First-principles data

## As1 In1 Sb2 Se2 Te4 (Pm)
MACE-MPA-0 (machine-learned potential) results
remark: doubtful: it includes the strain energy of another functional's geometry
E_f: -0.18 eV/atom

## Fr1 H1 O1 (Cmc21)
PET-MAD-S 1.6 (machine-learned potential) results
V/N: 19.7 Å³ per atom

## Au1 La3 (P4/mmm)
r2SCAN meta-GGA results
D_calc: 8.086 g/cm³
average nearest-neighbor distance: 3.360 Å
cell length a: 3.800 Å
c-axis lattice parameter: 8.727 Å
⟨dNN⟩ (Au site, 8-fold coordination): 3.247 Å

## fluorite-type CoSi2, under biaxial strain of +1% in the (001) plane
r2SCAN meta-GGA results
basal-plane resistivity due to electron-phonon scattering at 300 K: 9.162 μΩ-cm
c-axis electron-phonon resistivity at 300 K: 9.566 μΩ-cm
total EPC strength λ: 0.397
300 K electron mean free path: 10.73 nm
measured: unstrained CoSi2 (Fm-3m): resistivity 15 μΩ cm (single crystal, 298 K, high residual resistivity from defects)

## Co1 Ir1 Mo2 Ru2 Si6 (Fmm2)
HSE06 hybrid DFT results
DOS near EF (about ±0.4 eV): 0.327 states/eV per atom

## Ru1 Si2 Y2 (P4/mbm)
DFT (PBEsol) results
V/N: 18.6 Å³ per atom

## Al1 As5 B2 Ga2 (Cm)
DFT (PBEsol) results
V/N: 18.7 Å³ per atom

## L12 Ni3Ga
HISS results
calculated band gap: 0.00 eV
measured: band gap 0 eV (Cu3Au type, a metal, no gap)

## Ga1 Sb3 Zr2 (P-4m2)
WC results
DOS near EF (about ±0.2 eV): 0.377 states/eV per atom

## Ge1 P4 Sn1 Zn2 (I-4), strained +2.4% in shear between [100] and [001]
DFT (PBEsol) results
remark: doubtful
average high-frequency dielectric constant: 12.45
directionally averaged long-wavelength refractive index: 3.529

## BaAgN2 (P4/mmm), on the lattice of BaAgO2
r2SCAN meta-GGA results
average nearest-neighbor distance: 2.306 Å
⟨dNN⟩ (N site, 2-fold coordination): 2.136 Å

## Al2 Lu1 Si2 (P-3m1), under biaxial strain of +1.6% in the (0001) plane
mBEEF results
calculated band gap: 0.00 eV

## Au2 Ca1 Ge2 (I4/mmm)
r2SCAN meta-GGA results
bulk resistivity × MFP, c direction: 10.69 10⁻¹⁶ Ω m²

## Ge2 La1 Pd1 Si1 (I4mm), (100)-plane biaxial strain: +2%, cell clamped out of plane
DFT-LDA results
remark: doubtful
strain energy Es: 10.42 meV per atom

## rutile SnO2, under biaxial strain of +2.4% in the (110) plane
HSE06 hybrid DFT results
calculated smallest valence-to-conduction band gap at the same k-point: 2.346 eV
measured: SnO2 (P42/mnm): band gap 3.6 eV (n-type)

## O1 Sb2 Yb4 (I4/mmm)
DFT (PBEsol) results
remark: doubtful
calculated band gap: 0.00 eV